## tetragonal Ac₂MgO₄ [I4/mmm, #139]
SevenNet-0 (machine-learned potential) results
remark: without LO-TO splitting
highest zone-center phonon frequency: 570 cm⁻¹

## Pb2GeCdTe4 [Cmmm]
PET-OMat-S (machine-learned potential) results
remark: without LO-TO splitting
highest zone-center phonon frequency: 122 cm⁻¹